First-principles data

| compound | symmetry | case | functional | remark | result |
|---|---|---|---|---|---|
| ordered MgTe0.75S0.25 | Pmn21 | Te antisite on the S site | DD-RSH-CAM | further charges may be stable | transition level ε(+2/0) measured from the VBM 0.13 eV; transition level ε(+2/0) measured down from the CBM 3.90 eV |
| Sn0.257Sr0.743Te | Fm-3m | random alloy | r2SCAN+rVV10 | - | formation energy per atom -1.56 eV per atom |
| half-Heusler NiZnSb | - | dilute Si impurity | DFT-r2SCAN | it replaces Zn; with a chemical potential of -0.22 eV for the replaced atom | solution energy relative to the elemental solute -0.08 eV |
| Al2TeSe2 | I41md | interstitial H atom, under the most favorable growth conditions for the defect | r2SCAN+rVV10 with HSE06 band edges | - | formation energy in the +1 charge state with the Fermi level at the valence band maximum 0.35 eV; formation energy in the -1 charge state with the Fermi level at the valence band maximum 3.13 eV |
| (01-15) intermetallic Ni3Ir2 surface | R-3m | terminated by Ni3Ir2 over Ni3Ir2 | DFT-r2SCAN | - | outward relaxation of surface Ir atoms relative to the slab center -0.01 Å |
| barium magnesium antimonide BaMg2Sb2 | I4/mmm | (101)-oriented surface, terminated by a half layer of Ba over Mg, from the bulk band edges | DFT-HSE06 | - | ionization energy 2.89 eV |
| (110) cubic Laves phase ZrFe2 surface | - | terminated by a half layer of Fe over ZrFe | DFT-r2SCAN | - | isotropic part of the surface stress tensor (positive for tension) 1.5 N/m |
| CaSi(BO3)2 | R-3 | Be atom occupying a B lattice site | r2SCAN with HSE06 band edges | further charges may be stable | zero-phonon line (ZPL) for electron capture at q = 0 5.63 eV; reorganization energy for electron capture by the q = 0 defect 1.43 eV; avg. phonon energy (e⁻ capture at q = 0) 90 meV; lower-bound Huang-Rhys factor for capture of an electron by the defect with charge 0 15.9; classical NMP barrier (e⁻ capture, initial charge state 0) 3.09 eV; emission peak energy for radiative electron capture in charge state 0 4.20 eV |
| (110) ordered CuGa0.5Al0.5Te2 surface | I-4 | terminated by CuGaTe2 over CuAlTe2, from the bulk band edges | DFT-HSE06 | - | ionization energy 5.23 eV |
| titanium sulfide Ti8S3 | C2/m | (20-1)-oriented surface, terminated by TiS over Ti and, on the other side, terminated by S over TiS | DFT-r2SCAN | - | average surface energy of the two slab faces 1.60 J/m^2; azimuthally averaged mean surface stress (tensile > 0) 1.3 N/m |
| ordered CdSe0.75S0.25 | Pmn21 | S antisite on the Cd site, site 2a: 0 0.83 0.48 | r2SCAN+rVV10 with HSE06 band edges | further charges may be stable | number of singly occupied orbitals in the +2 charge state 0.00; number of singly occupied orbitals in the +1 charge state 1; number of singly occupied orbitals in the 0 charge state 0.00; number of singly occupied orbitals in the -2 charge state 0.00 |
| tetragonal As2O5 | - | interstitial H atom, in equilibrium with the host's decomposition products | r2SCAN with HSE06 band edges | further charges may be stable | formation energy in the +1 charge state with the Fermi level at the valence band maximum -1.77 eV |